DFT results

Crystal; Functional; Shortest bond from adsorbate Ni to surface Al [Å]; Shortest bond from adsorbate Ni to surface Ni [Å]; Ni-P bond length within the adsorbate [Å]; Longest F-P bond length within the adsorbate [Å]
Ni(PF3)3 on Al/Ni-terminated NiAl(110); rev-vdW-DF2; 2.56; 2.67; 2.11; 1.59